Simulation summary

Task: estimate the DFT-r2SCAN result for Pt-site Si at the (111) ISF in cubic platinum (Fm-3m, #225) (remark: this method missed its lab check; a lower structure may be missing; may be too low, as whole planes slid).
Answer: Δγ per 1% of sites (dilute random solution estimate) -82.0 mJ/m²

Task: estimate the DFT-r2SCAN result for rhodium on a ruthenium site at an I2-type (0001) stacking fault in hexagonal ruthenium (P63/mmc, #194) (remark: this method missed its lab check).
Answer: Δγ per 1% of sites (dilute random solution estimate) -7.0 mJ/m²

Q: What does r2SCAN (VASP) give for Mo solute atom at an Al lattice site, coherent TB on (111), in cubic aluminum (Fm-3m, #225) (remark: this method missed its lab check; the reference site may not be converged)?
A: The Δγ per 1% of sites (dilute random solution estimate) is 9.5 mJ/m².

Task: estimate the DFT-r2SCAN result for Zr solute atom at an Cu lattice site, coherent TB on (111), in cubic copper (Fm-3m, #225) (remark: this method missed its lab check).
Answer: Δγ per 1% of sites (dilute random solution estimate) -0.2 mJ/m²